crystal	symmetry	case	theory	hole DOS effective mass (G0W0) [m₀]
wurtzite GaN	P63mc	start: r²SCAN, carriers: holes	G0W0@r2SCAN, with spin-orbit coupling where it matters, at 300 K	2.21